Computed values

| formula | symmetry | system | functional | computed band-gap energy [eV] |
|---|---|---|---|---|
| K2CsOI | P4/mmm | - | BLYP | 0.5 |
| Sr2Cd4AlInSi2 | C2 | at 1 GPa | HSE06 hybrid DFT | 0.0 |
| FeC4O4 | Ibam | same cell size and shape as RuC4O4 | DD-RSH-CAM+SOC | 5.0 |
| CdAlSbSe | R3m | biaxially strained by -3% in the (0001) plane, cell otherwise fixed | CAM-B3LYP | 3.8 |